1. F1 H4 Na5 (#12): DFT (LDA) calculated smallest direct gap 4.176 eV
2. Ba1 O5 Rh1 Sr2(100) (#71), 7.6 Å film: DFT-PBEsol net moment 0.11 μB per atom